DFT results

formula; symmetry; functional; direction-averaged hole mass m_h (harmonic mean) [m_0]
monoclinic Ba2 Nb2 O7; C2/m; LDA; 2.323